DFT results

Formula & Symmetry & System & Functional & Remark & Result \\
\hline
Bi3O2S3 & I4/mmm & interstitial H & a hydrogen-like model (on r2SCAN+rVV10's band mass) & a hydrogen-like estimate & energy separation between the deepest defect level and the nearest band edge 0.00 eV; E_C − E_D 0.00 eV \\
AgCd₂AlTe₄ & I-42m, No. 121 & sodium-for-cadmium substitution & a hydrogen-like model (on r2SCAN+rVV10's band mass) & a hydrogen-like estimate & energy separation between the deepest defect level and the nearest band edge 0.06 eV; dopant acceptor level above the VBM 0.06 eV \\